Calculated properties

With r2SCAN, we obtain for monoclinic Cr2 N6 Sr5 (C2/c) a conduction-band effective mass along a of 0.44 mₑ, an effective mass of electrons along the ab-plane normal of 0.73 mₑ and an electron effective mass along [010] of 2.5 mₑ.

With HSE06, we obtain for rhombohedral Li2 O6 Pu1 Tl1 (R3) a calculated electronic band gap of 2.20 eV.

Calculations on Ra3UO6 (P21/c) with r2SCAN yield a volume per atom of 19.8 Å3/atom.

Calculations on CsPdAlF6 (Pnma) with r2SCAN yield a magnetic moment of 0.00 μB/atom.

Calculations on Sr2AlRhO6 (Fm-3m) with r2SCAN yield an unscreened plasma energy of the conduction electrons of 2.13 eV, a lowest plasmon frequency of 1.35 eV, an above-plasmon transparency window width of 0.16 eV, a solar-weighted absorptance of an optically thick sample of 72 %, a visible transmittance T$_{vis}$ at a film thickness of 10 nm of 81 % and an interband ε$_{2}$ averaged over 800–2500 nm of 7.6.

With r2SCAN, we obtain for triclinic Au4 Ga1 Sb1 (P-1) a per-atom electron population of the occupied Au(5d) states of 9.7, a centroid of the occupied Au 5d PDOS (E$_{F}$ = 0) of -4.68 eV, a per-atom electron population of the occupied Ga(4s) states of 1.5, a centroid of the occupied Ga 4s PDOS (E$_{F}$ = 0) of -6.35 eV, a per-atom electron population of the occupied Ga(4p) states of 2.2 and a centroid of the occupied Ga 4p PDOS (E$_{F}$ = 0) of -4.13 eV.

With r2SCAN, we obtain for tetragonal Cu2 La1 Mg2 (I4/mmm) an optical dielectric constant (real part, 633 nm) of -13 and an optical dielectric constant (imaginary part, 633 nm) of 14.

With r2SCAN, we obtain for tetragonal Ag1 S2 Y1 (P-42$_{1}$m) a rate of change of the band gap with pressure of -8.4 meV/GPa, a calculated volumetric deformation potential of the energy gap of 0.59 eV, a calculated dE_g^dir/d ln V of 0.59 eV and a bulk modulus (K) of 70.6 GPa.

With r2SCAN, we obtain for cubic Hf3 Si1 (Pm-3m) a formation energy from the elements of -0.28 eV per atom.

With r2SCAN+rVV10, we obtain for FrNdZnSe3 (Cmcm) a formation energy from the elements of -1.62 eV per atom.

Calculations on monoclinic Fe1 P6 Si1 (C2/m) with r2SCAN yield a DOS(E$_{F}$) of 0.023 per eV per atom.

With r2SCAN, we obtain for orthorhombic F1 Nb1 O7 Ta2 (Cmmm) an electron effective mass m* of 0.52 mₑ.